Simulation summary

[r²SCAN+rVV10] Cl-covered Si(110), band of the Si-Cl stretch of Cl bonded to Si (one mode per cell) at the reacting site before the step H(g) + Cl* → HCl(g) (at a surface Si atom), 1.3 nm² cell: harmonic wavenumber = 555 cm-1
[HSE06 ΔSCF on r²SCAN+rVV10 geometries] amorphous InGaZnO4 with 6.9 OH per nm², surface Ga atom (bonded to 5 O; 2.7 Å below the adsorbate-free surface's top heavy atom) beside intact adsorbed AlCl3, coverage 0.86 per nm² (remark: its lab check passed, but had no case like this; one small patch, and a learned potential made the glass; the surface is metastable, as it has a lower form; its calibration, in a metal, may not carry over; a bond of the surface opens): core-level Ga 2p3/2 binding energy (from the vacuum level of the adsorbate-free surface, calibrated to one measured line) = 1122.44 eV
[PBEsol + defect scattering theory] cubic RhAl (space group #221), Al_Rh (remark: not checked against measurements): residual resistivity in the dilute limit = 17.7 μΩ cm per at.%
[optB88-vdW//rev-vdW-DF2] an adlayer of OH on Co/Si-terminated CoSi2(110), 1.21 nm² cell (remark: not checked against measurements; the surface itself rearranges; at best metastable in rev-vdW-DF2; may be far too high, as forms that rebuild the surface were set aside): mean formation energy per adsorbate (14.8 per nm², against H2O(g) and H2(g)) = -0.76 eV
[TASK on r²SCAN+rVV10 geometries] Pt(111)/wz-Al₀.₆₇Sc₀.₃₃N(0001)/Pt(111) heterostructure under short-circuit conditions, 12 cation planes thick, ordered alloy with zigzag chains of the rarer cation, fcc Pt strained to fit the film, abrupt single-domain model (remark: not checked against measurements): out-of-plane electric field in the film (negative if it opposes the polarization) = 1.3 MV/cm
[r²SCAN+rVV10] a 6-atom Ru cluster on α-cristobalite SiO2(101) with 4.9 single silanols per nm², lowest form found, unreacted with the surface (remark: this method missed its lab check; may include a change of the surface itself; rests on an intact structure that is metastable against reacting with the surface; the program warned about an electronic state): energy to detach one atom as an isolated adatom = 4.24 eV
[B2GP-PLYP-D3(BJ)//ωB97X-D3(BJ)] dissociative attachment process e + SnH₂ → H⁻ + SnH in the gas phase (remark: not checked against measurements): thermochemical threshold energy at 0 K = 1.99 eV
[r²SCAN on r²SCAN+rVV10 geometries] pristine rutile SnO₂(110), O atom (in ClMoO2; bonded to Mo) of the adsorbed product of the step MoO2Cl2 → MoO2Cl* + Cl*, coverage 0.78 per nm² (remark: the product may have lower forms; less sure, as electrons probably drifted into a level that the hole pulls down): Bader charge of O (with the core hole, counting its charge) = -0.45 e, adsorbate's gain of Bader electrons with the core hole (which overstates the charge transfer) = 0.48
[r2SCAN] single Al impurity atom in glassy SiOₓ with x = 1.75, charge 0, mean over cells' lowest sites (remark: this method missed its lab check; the glass is a bond-switching model): distance from Al to its nearest atom = 1.69 Å
[r2SCAN] amorphous multicomponent oxide with In, Ga and Zn cations in a mole ratio of 3:1:2, O atom (bonded to 3 In and 1 Zn; 3.18 Å from the defect) at interstitial H (charge -1; as H on metal; nearest metals In at 1.8 Å, In at 2.0 Å, In at 2.8 Å, In at 3.0 Å and In at 3.4 Å) (remark: such values missed their lab check; a learned potential made the glass; usually not the lowest form at this charge; includes a lasting rearrangement of the glass): quadrupole coupling C_Q of ¹⁷O = -3.50 MHz, field-gradient asymmetry η = 0.85
[transition-state theory on CCSD(T)//PBE0-D3(BJ)] the gas-phase reaction As(OiPr)3 + H2O → As(OH)(OiPr)2 + iPrOH (remark: not checked against measurements; the barrier from the reactants' complex may be much higher): log10 of the rate per molecule in s⁻¹ under 100 Pa of the co-reactant (200 °C) = -10.0, log10 of the rate per molecule in s⁻¹ under 100 Pa of the co-reactant (300 °C) = -8.0, log10 of the rate per molecule in s⁻¹ under 100 Pa of the co-reactant (400 °C) = -6.5
[RPBE//rev-vdW-DF2] the reaction CHCHC* → CHC* + CH* on Al-terminated γ-TiAl(110) (remark: not checked against measurements): reaction energy (each species adsorbed separately) = -0.42 eV
[r²SCAN+rVV10] P21/c phase of Hf₀.₅Zr₀.₅O₂, clamped to the polar phase's (111) plane at -2% biaxial strain, in its own lowest orientation, one quasi-random Hf16Zr16O64 cell (remark: the monoclinic phase is strongly distorted): density = 8.032 g/cm³, effective polar phonon frequency = 320 cm-1
[r²SCAN+rVV10] a rearranged form of bare β-Ga2O3(010), after replacing 0.7 O per nm² by S, 1.37 nm² cell (remark: from a provisional projection): mean S-Ga ICOHP (added S bonded to 2 Ga) = -6.42 eV, mean S-Ga bond order ICOBI (added S bonded to 2 Ga) = 0.96
[transition-state theory on rev-vdW-DF2 on r²SCAN+rVV10 geometries] one HCl molecule on free-standing graphene with a six-atom hole (one ring) whose 6 rim atoms are replaced by O (remark: not checked against measurements; rough, by a factor of ten or more; no tunnelling): log10 of the rate of crossing the barrier through the sheet in s⁻¹ (per opening, from the gas at 1 bar, 25 °C) = -5.4, log10 of the rate of crossing the barrier through the sheet in s⁻¹ (per opening, from the gas at 1 bar, 400 °C) = 0.4
[transition-state theory on rev-vdW-DF2//r²SCAN+rVV10] Co(0001) precovered with one monolayer of H in threefold fcc hollows, reaction SiMe3(NMe2) → SiMe3* + NMe2* (with further changes of bonds; SiMe3(NMe2) = (dimethylamino)trimethylsilane), 0.84 nm² cell, gas at 10 Pa (remark: this method missed its lab check on sticking probabilities; another reaction may be faster; with estimated vibrations): log10 of the rate constant of the reaction from the adsorbed state in s⁻¹ (250 °C) = -12.3